First-principles data

At the r²SCAN level, tetragonal TiRh (remark: the magnetic order is undecided) shows a net magnetization of 0.00 μB per atom.